Al4As4HgS [R3m, rhombohedral] | r2SCAN+D3(BJ) | volume 23.0 Å³/atom
V3Se2 [I4/mmm], on the lattice of V3Te2 | rVV10 | density of states within about 0.2 eV of the Fermi level 0.831 states/eV per atom
YTi2InC [P4/mmm], on the lattice of ScTi2InC | r2SCAN | density of states within about 0.2 eV of the Fermi level 0.618 states/eV per atom | Drude plasma energy (mean over directions) 3.372 eV | Drude plasma energy (in the basal plane) 3.336 eV | Drude plasma energy (along c) 3.444 eV | resistivity times mean free path, ρλ (mean over directions) 15.09 10⁻¹⁶ Ω m² | resistivity times mean free path, ρλ (in the basal plane) 14.82 10⁻¹⁶ Ω m²
Sb2Se2Te [R-3m, rhombohedral], at 3 GPa | r2SCAN+D3(BJ) | calculated band gap 0.18 eV
Ag2Al2La [I4/mmm, tetragonal] | PBEsol+SOC | lowest optical phonon at the zone centre (negative if imaginary) 58.41 cm⁻¹
La3NiO [Pm-3m, cubic] | vdW-DF2 | volume 26.4 Å³/atom
Cd3Ag3Al2 [P-62m] | r2SCAN | formation energy 0.09 eV/atom
Ca4RuIrRh2N4 [Fmmm] | r2SCAN | density of states within about 0.4 eV of the Fermi level 0.430 states/eV per atom | highest zone-centre vibration of the computed cell 796.3 cm⁻¹ | energy of mixing from Ca2IrRhN2 and Ca2RuRhN2 in the Pmmm structure -0.600 meV/atom
Ba2SiO4 [I4/mmm] | r2SCAN | mean electronic relative permittivity 3.948 | long-wavelength refractive index (mean over directions) 1.987 | birefringence (extraordinary less ordinary index) -0.043 [expt.: Ba2SiO4 (Pnma): refractive index 1.81 (at 589 nm, least principal value)]
ε-InSe [P-6m2], +2.25% shear strain between [1-100] and [0001] | PET-OMAD-S+D3(BJ) (machine-learned potential) | energy relative to the unstrained cell 0.682 meV/atom | shear stress 0.337 GPa
MgCd4Se4S [P1] | evGW0@PBEsol | calculated band gap 1.87 eV
CuHfSn [P-6m2, hexagonal] | PBEsol | density of states within about 0.2 eV of the Fermi level 0.385 states/eV per atom | shear modulus (Hill average) 65.12 GPa | Young's modulus (Hill average) 166.5 GPa | elastic constant C11 217.9 GPa | elastic constant C12 101.4 GPa | elastic constant C13 79.86 GPa
VTa3Nb2C3 [P3m1] | HSE06 (remark: doubtful: it includes the strain energy of another functional's geometry) | formation energy -0.69 eV/atom
BaPdRhGe2 [I-4m2], on the lattice of BaCoRhGe2 | r2SCAN | mean distance to the nearest neighbour 2.631 Å | mean distance from the Pd site to its 4 nearest neighbours 2.446 Å
NbFeP [F-43m], on the lattice of NbFeAs | PBEsol | largest spin moment on one atom 0.000 μB
thortveitite (Sc2Si2O7) [C2/m], +0.5% uniaxial strain along [001] | optB86b-vdW | energy relative to the unstrained cell 0.119 meV/atom | uniaxial stress, positive in tension 0.825 GPa